DFT results

Compound, Space group, Case, Method, Remark, Result
Zr2Sn, #62, -, HSE12s, -, density of states N(E) averaged over approximately EF ± 0.4 eV 0.690 states/eV per atom
Fe6IrGa, R-3m, -, PBEsol, -, density of states N(E) averaged over approximately EF ± 0.4 eV 0.857 states/eV per atom; spin polarization P close to the Fermi level -16.72 %; maximum atom-resolved spin moment 2.473 μB
ScFeAl5, #123, -, r2SCAN, "doubtful: the average over energy may be far from the value at the Fermi level itself, and can even change the other way", density of states N(E) averaged over approximately EF ± 0.4 eV 0.411 states/eV per atom
VPd12, #204, "point defect Zn_Pd, 1 in 24", r2SCAN, -, density of states N(E) averaged over approximately EF ± 0.4 eV 1.065 states/eV per atom